CCSD(T)//ωB97X-D3(BJ) predicts that the gas-phase electron-impact dissociative ionization Si(O)H + e⁻ → H⁺ + SiO + 2e⁻ (remark: not checked against measurements) has a reaction threshold energy from thermochemistry at 0 K of 14.49 eV.
rev-vdW-DF2//r²SCAN+rVV10 predicts that the etch step (*N)3Si(NH2) + HF(g) + HF(g) → (*N)2SiF(NH2) + *NH + HF(g) (HF breaking the Si-N back bond, with a second HF as the proton's relay) on amorphous Si3N4 with 4.3 NH2 and 4.3 NH per nm² (initial Si site coordination: 4 N at 1.73/1.73/1.79/1.79 Å, A_cell = 1.16 nm²) (remark: r2SCAN+rVV10 missed its lab check on barriers; a higher saddle may lie on the way; its edge-sharing tetrahedra may be unusually reactive; one patch of a glass that a learned potential made; one site of one small amorphous model; the saddle may be that of another motion; the surface is metastable, as it has a lower form) has an E(TS) − E(adsorbed state) of 0.71 eV, a transition-state energy relative to the separated reactants of -1.00 eV, a transition-state energy relative to the adsorbed products of 1.56 eV and an overall activation barrier including product desorption (maximum energy increase from any state to a subsequent one) of 0.77 eV.